CaIrO3-type Al2O3 was studied in r2SCAN+rVV10, where its net moment equals 0.00 μB per atom. Rb4BiSb(IO3)10 in C2 was studied in r2SCANh, where its net moment equals 0.00 μB per atom. NiPd3Sb2 in Cmc21 was studied in r2SCAN, where its net moment equals 0.00 μB per atom. Within r2SCANh, In7GaSi8O28 in C2 is found to have a net moment of 0.00 μB per atom. Within r2SCAN, Mg2Zn7 in R-3m is found to have a net moment of 0.00 μB per atom. HfRhSn in P-62c was studied in r2SCAN, where its net moment equals 0.00 μB per atom. Within HSE06, zinc blende Ge0.5Si0.5 is found to have a net moment of 0.00 μB per atom. ScHf4N in C2/c was studied in r2SCAN, where its net moment equals 0.00 μB per atom. Within r2SCAN+rVV10, rucklidgeite (PbBi2Te4) in R-3m is found to have a net moment of 0.00 μB per atom. HfCoAl2 in Cmcm was studied in LDA, where its net moment equals 0.00 μB per atom. ZrMoP in P-62m was studied in r2SCAN, where its net moment equals 0.00 μB per atom. SrRhPb in Pnma was studied in r2SCAN, where its net moment equals 0.00 μB per atom. NdSbO4 in C2/c was studied in HSE06 (remark: 4f moments left out), where its net moment equals 0.00 μB per atom. Y3Co2Ga9 in Immm was studied in r2SCAN, where its net moment equals 0.00 μB per atom. Within r2SCAN, Ti5Al2CN2 in R-3m is found to have a net moment of 0.00 μB per atom. TlSbP2Se6 in P21 was studied in r2SCAN+rVV10, where its net moment equals 0.00 μB per atom. Mg2GeO4 in Fd-3m was studied in r2SCAN+U+rVV10, where its net moment equals 0.00 μB per atom. CaFe2I8 in C2/m was studied in r2SCAN, where its net moment equals 0.00 μB per atom. Within r2SCAN, ordered Ta0.75Nb0.25C in Pm-3m is found to have a net moment of 0.00 μB per atom. Sn2(BF4)F3 in Pnma was studied in r2SCAN+rVV10, where its net moment equals 0.00 μB per atom. KAg3Mn(CN)6 in P312 was studied in r2SCAN, where its net moment equals 0.00 μB per atom. Li2MnTeO6 in R3 was studied in r2SCAN+U, where its net moment equals 0.30 μB per atom. TiWAl6 in P4/mmm was studied in r2SCAN, where its net moment equals 0.00 μB per atom. Hf3TaRu4 in Im-3m was studied in r2SCAN, where its net moment equals 0.00 μB per atom. cubic Laves phase LaMg2 was studied in r2SCAN, where its net moment equals 0.00 μB per atom. olivine-type Ca2SiSe4 was studied in r2SCAN+rVV10, where its net moment equals 0.00 μB per atom. Ca2Pt2Ga in C2/c was studied in LDA, where its net moment equals 0.00 μB per atom. Within r2SCAN, YCuAl2 in R-3m is found to have a net moment of 0.00 μB per atom. Li2Cd2O3 in C2/m was studied in r2SCAN, where its net moment equals 0.00 μB per atom. Lu12RuTa3O28 in C2 was studied in r2SCAN, where its net moment equals 0.00 μB per atom. Within r2SCAN, Y8VNi7Bi8 in F-43m is found to have a net moment of 0.00 μB per atom. Within r2SCAN+rVV10, Cd2SnSiP4 in I-4 is found to have a net moment of 0.00 μB per atom.